* CoSe in P63/mmc: DFT (LDA) electronic density of states near the Fermi level (within about 0.2 eV) 0.883 states/eV per atom, average Fermi velocity 3.295 10⁵ m/s
* anti-NiAs-type niobium mononitride: DFT (LDA) electronic density of states near the Fermi level (within about 0.2 eV) 0.198 states/eV per atom, average Fermi velocity 4.908 10⁵ m/s
* ordered W0.5Mo0.5S2 in P-6m2: PBE+D3(BJ) stiffness matrix element C33 66.27 GPa, stiffness matrix element C44 21.50 GPa
* AsIMg2 in P3m1, ε_biax = -0.75% in the (10-10) plane: r²SCAN0 calculated minimum vertical band gap 3.558 eV
* rutile ZnF2 in P42/mnm: DFT (r2SCAN) formation enthalpy -2.60 eV/atom [measured: formation enthalpy -764.9 kJ/mol (298 K)]
* AuAgZn2 in Fm-3m: DFT (r2SCAN) (remark: without LO-TO splitting) highest Γ-point phonon frequency 149 cm-1
* RuSi2 in Fm-3m, in the unit cell of CoSi2: DFT (r2SCAN) density of states at the Fermi level 0.629 states/eV per atom
* Ga2InN6Sc3 in P3m1, ε_biax = -3.6% in the (0001) plane: DFT-PBEsol average volume per atom 10.2 Å3/atom